First-principles data

At the r²SCAN+D4 level, Cl6 Sr1 Th1 (R-3, #148) (+0.75% shear strain between [11-20] and [0001]) shows a lowest optical phonon at the zone centre (negative if imaginary) of 49.92 cm⁻¹, a mean electronic relative permittivity of 2.819 and a long-wavelength refractive index (mean over directions) of 1.679.
At the PET-MAD-S 1.6 (machine-learned potential) level, Cs2AuBr (Cmcm) shows a lowest optical phonon at the zone centre (negative if imaginary) of 13.13 cm⁻¹.
According to r²SCAN+D3(BJ)-ATM, ordered CdGe0.5Si0.5N2 (I-4, #82) (on the lattice of Zn2GeSiN4) has a lowest optical phonon at the zone centre (negative if imaginary) of 107.7 cm⁻¹, a mean electronic relative permittivity of 5.240, a long-wavelength refractive index (mean over directions) of 2.289 and a birefringence (extraordinary less ordinary index) of -0.026.
At the MACE-MPA-0 (machine-learned potential) level, GaSbTe3 (P21/m) shows a lowest optical phonon at the zone centre (negative if imaginary) of 25.72 cm⁻¹.
According to PBEsol+D3(BJ), CH3Cl (Cmc21) (at 6 GPa) has a lowest optical phonon at the zone centre (negative if imaginary) of 132.4 cm⁻¹.
At the PBEsol level, YSc2S3 (P-3m1) shows a lowest optical phonon at the zone centre (negative if imaginary) of 135.5 cm⁻¹.
At the PET-OMat-S (machine-learned potential) level, Mo1 Pt2 Si3 Zr3 (Amm2, #38) shows a lowest optical phonon at the zone centre (negative if imaginary) of 79.83 cm⁻¹.
At the PBEsol level, Mg5 O6 Zn1 (R32, #155) shows a lowest optical phonon at the zone centre (negative if imaginary) of 171.6 cm⁻¹, a mean lattice thermal conductivity at 300 K of 24.55 W/(m K), a lattice thermal conductivity across the c axis at 300 K of 18.34 W/(m K), a lattice thermal conductivity along the c axis at 300 K of 36.97 W/(m K) and a mean lattice thermal conductivity at 300 K with a single isotope of each element of 25.32 W/(m K).
According to r²SCAN+D3(BJ), GaSe (P63/mmc) (on the lattice of GaS) has a lowest optical phonon at the zone centre (negative if imaginary) of 29.25 cm⁻¹.
At the PBEsol level, Br1 La2 O4 Sm1 (P4/mmm, #123) shows a lowest optical phonon at the zone centre (negative if imaginary) of 38.49 cm⁻¹.
According to HSE06, Ga1 P1 Pt5 (P4/mmm, #123) (-4.5% uniaxial strain along [110]) has a lowest optical phonon at the zone centre (negative if imaginary) of 60.57 cm⁻¹.
At the MACE-MPA-0 (machine-learned potential) level, MgCd2ZnTe4 (R3m) shows a lowest optical phonon at the zone centre (negative if imaginary) of 22.97 cm⁻¹.
According to PET-MAD-S 1.6 (machine-learned potential), Al1 Ga3 N1 Sb3 (Pmm2, #25) has a lowest optical phonon at the zone centre (negative if imaginary) of -57.27 cm⁻¹.
According to PBEsol, Co1 Cu1 Ga2 (I-4m2, #119) has a lowest optical phonon at the zone centre (negative if imaginary) of 117.7 cm⁻¹.
According to r²SCAN, Au2 Cr1 O2 (P-3m1, #164) (-0.5% biaxial strain in the (0001) plane) has a lowest optical phonon at the zone centre (negative if imaginary) of 14.30 cm⁻¹.
According to r²SCAN, pyrochlore Lu2Ti2O7 (Fd-3m, #227) (at 4.5 GPa) has a lowest optical phonon at the zone centre (negative if imaginary) of 26.97 cm⁻¹, a mean electronic relative permittivity of 5.471, a long-wavelength refractive index (mean over directions) of 2.339 and a birefringence (extraordinary less ordinary index) of 0.000.
According to PET-OMAD-S (machine-learned potential), In1 O2 S1 Y1 (P4mm, #99) has a lowest optical phonon at the zone centre (negative if imaginary) of 120.8 cm⁻¹, a mean lattice thermal conductivity at 300 K of 10.43 W/(m K), a lattice thermal conductivity across the c axis at 300 K of 12.33 W/(m K), a lattice thermal conductivity along the c axis at 300 K of 6.630 W/(m K) and a mean lattice thermal conductivity at 300 K with a single isotope of each element of 10.46 W/(m K).
According to PBEsol, La1 Li2 S3 (P-3m1, #164) has a lowest optical phonon at the zone centre (negative if imaginary) of 29.11 cm⁻¹.
At the r²SCAN level, N1 V2 Zr1 (Cmmm, #65) shows a lowest optical phonon at the zone centre (negative if imaginary) of 154.1 cm⁻¹.
At the PBEsol level, Au1 Ca1 Ge2 Li1 (I-4m2, #119) shows a lowest optical phonon at the zone centre (negative if imaginary) of 70.79 cm⁻¹.
At the r²SCAN level, B2 Fe2 Tb1 (I4/mmm, #139) (remark: doubtful: it relaxed to a cell whose proportions differ from the given one's by over 8%) shows a lowest optical phonon at the zone centre (negative if imaginary) of 146.2 cm⁻¹.
At the GAM level, Ca3 Mg1 O4 (P-43m, #215) shows a lowest optical phonon at the zone centre (negative if imaginary) of 187.5 cm⁻¹.
According to PBEsol, Zr2Ti3MoC6 (P4/mmm) has a lowest optical phonon at the zone centre (negative if imaginary) of 113.8 cm⁻¹.
At the PET-OMat-S (machine-learned potential) level, Hg2SeTe (I-42d) (on the lattice of Cd2SeTe) shows a lowest optical phonon at the zone centre (negative if imaginary) of 17.79 cm⁻¹.